Simulation summary

According to WC, the (11-20) surface of In2PAs [P3m1] (8.6 Å film) (remark: doubtful: it includes the strain energy of another functional's geometry) has a surface energy per unit area of 0.54 J/m².
At the DFT-PBEsol level, the (100) face of tetragonal SrAgSeF [P4/nmm] (6.3 Å thick film) shows a conduction band minimum below the vacuum level of 3.14 eV.